harmonic transition-state theory on r2SCAN+rVV10//rev-vdW-DF2 gives dissociation of adsorbed SiBrI into SiI* and Br* on Si-terminated NbSi2(10-12) (remark: the same calculation in rev-vdW-DF2 missed its lab check on barriers; a pose with a barely broken bond is lower) a base-10 logarithm of the per-site reverse rate constant in s⁻¹ at 300 °C and unit coverages of 2.1.